DFT results

| Compound | Case | Theory | Remark | Result |
|---|---|---|---|---|
| clean TiN(100) | inhibitor layer of diethyl disulfide (bound by Et2S2 → 2 C2H5S*), 1.78 nm² cell | optB88-vdW//r2SCAN+rVV10 | r2SCAN+rVV10 missed its lab check on layers' densities and losses | ΔE per molecule added, θ = 0 → 0.6 nm⁻² -2.76 eV; ΔE per molecule added, θ = 0.6 → 1.1 nm⁻² -2.76 eV; ΔE per molecule added, θ = 1.1 → 1.7 nm⁻² -2.84 eV; ΔE per molecule added, θ = 1.7 → 2.2 nm⁻² -2.69 eV |
| Si(110) covered with hydrogen except at the reacting site | band of the bend of SiH bonded to three Si (mixed with the bend of H bonded to Ge and Si; 2 modes per cell) at the reacting site after the step GeH3* → GeH* + H2(g) (at two bonded surface atoms (Si-GeH3 and Si-H)), 1.3 nm² cell | rev-vdW-DF2 | the product may have lower forms | intensity-weighted mean harmonic frequency 602 cm⁻¹ |
| amorphous InGaZnO4 of low density (5.24 g/cm³) | H atom (neighbours Zn at 1.74 Å (which has 3 O), Zn at 1.76 Å (4 O); nearest O at 2.39 and 2.49 Å) with the most spin in its sphere at interstitial H (charge 0; as H on metal; nearest metals Zn at 1.7 Å, Zn at 1.8 Å, In at 3.0 Å, Zn at 3.1 Å and Ga at 3.5 Å) | r2SCAN meta-GGA | a learned potential made the glass; the structure isn't a minimum in HSE06; this form is never the stable one in HSE06 | ¹H a_iso 728 MHz; ¹H hyperfine coupling tensor principal component (smallest in magnitude) 726 MHz; ¹H hyperfine coupling tensor principal component (intermediate in magnitude) 727 MHz; strongest principal hyperfine coupling to the hydrogen-1 nucleus 731 MHz |
| amorphous SiO2 with 4.1 OH per nm² | reaction O-H* + MoCl5 → O-MoCl4* + HCl at a full inhibitor layer of (3-aminopropyl)triethoxysilane (bound by APTES + H* → SiC7H18NO2* + C2H6O; 1.4 per nm²), less one molecule per cell,, 1.45 nm² cell | optB88-vdW//r2SCAN+rVV10 | not checked against measurements; an unconfirmed saddle; one patch of a glass that a learned potential made; the slab has a lower form | transition-state level, with the zero of energy at the separated reactants -0.48 eV; reaction barrier from the adsorbed state 1.05 eV; inhibitor-induced shift in transition-state energy (inhibited minus uninhibited surface, each at its best site) 0.14 eV |